Computed values

When Sn on Si's site in β-Si3N4 (P63/m) is calculated with hybrid DFT (HSE06), the metastable transition level above valence band (0/-1) is 5.22 eV, the metastable transition level below conduction band (0/-1) is 0.56 eV, the metastable transition level above valence band (-1/-2) is 3.34 eV and the metastable transition level below conduction band (-1/-2) is 2.44 eV.
When the (0001) face of triple perovskite Ba3CoNb2O9 (terminated by half a layer of Co over BaO3, from the bulk band edges) is calculated with r2SCAN+U, the electron affinity is 1.43 eV.
We ran hybrid DFT (HSE06) on Hf on Al's site next to Zn on Al's site in alpha-Al2O3 (R-3c) (remark: Hf_Al–Zn_Al(-2) is lower with its parts further apart; some electrons of Hf_Al(-2) may be the host's own) and found that its binding energy (positive if they attract) (Fermi level at the conduction band's bottom) is -0.17 eV.
When C on Al's site in Al5C3N (P63mc) (site 2b at 1/3 2/3 0.08, in the growth that favours it most) is calculated with r2SCAN with HSE06 band edges (remark: further charges may be stable), the formation energy with Fermi level in mid gap is 2.66 eV.
When O vacancy in Na2Ga2GeO6 (C2/m) (site 8j at 0.22 0.16 0.69) is calculated with r2SCAN with HSE06 band edges (remark: further charges may be stable), the emission width at 300 K (hole capture at charge +1) is 0.72 eV.
When the vacancy-zinc pair (V_O–Zn_In) in bixbyite In2O3 is calculated with hybrid DFT (HSE06), the binding energy (positive if they attract) (Fermi level at mid-gap) is 1.36 eV, the binding energy (positive if they attract) (Fermi level at the conduction band's bottom) is 1.28 eV and the binding energy (positive if they attract) (between neutral defects) is 3.07 eV.
When antisite calcium on the titanium sublattice in Ca2 O4 Ti1 (Pnma) is calculated with r2SCAN with HSE06 band edges (remark: further charges may be stable), the zero phonon line (electron capture at charge -1) is 2.99 eV, the relaxation energy (electron capture at charge -1) is 0.97 eV, the mean phonon energy (electron capture at charge -1) is 52 meV, the lower bound on the Huang Rhys factor (electron capture at charge -1) is 18.6, the classical barrier to nonradiative capture (electron capture at charge -1) is 1.06 eV and the emission peak if radiative (electron capture at charge -1) is 2.02 eV.
We ran DFT (r2SCAN) on the (011) face of B4 Co2 Mo1 (Immm) (terminated by B over B and Co) and found that its tensile surface stress averaged over directions is 1.2 N/m.